- AlB6P7 in R3m: PET-MAD-S 1.6 (machine-learned potential) E_form -0.41 eV atom⁻¹